First-principles data

Sc4InGaON5 (Cm), far pair / HSE06 / calculated energy gap between occupied and unoccupied states: 0.000 eV
SnGe14C (No. 156), Vac_Ge⁰ defect (site 13 of 14), 48-atom cell / r2SCAN / N(E) within ~0.4 eV of E_F: 0.197 states/eV per atom
LaRb2CsF6 (No. 12), (010) face, 7.0 Å film / HSE06 / calculated smallest direct gap: 6.833 eV
Al9PdAg5Ca6 (No. 8), close pair / HSE06 (remark: doubtful: it includes the strain energy of another functional's geometry) / binding energy E_b of the defect pair (negative for attraction): -0.141 eV